{"compound": "Sn2Bi2Te5", "space_group": "No. 164", "method": "rVV10", "bulk modulus [GPa]": 36}
{"compound": "sodium aluminum iodide (NaAlI4)", "space_group": "No. 82", "method": "DFT-HSE06", "bulk modulus [GPa]": 3}